Simulation summary

When Tl2US4 (Pbam) is calculated with r2SCAN+rVV10 shifted to the HSE06 gap, the long-wavelength refractive index is 2.89, the clamped-ion dielectric permittivity ε(∞) is 8.37, the refractive index at 589 nm is 3.67, the birefringence in the long-wavelength limit is 0.133, the birefringence at 589 nm is 0.720 and the photon energy at which the direct absorption coefficient reaches 1 μm⁻¹ is 1.62 eV.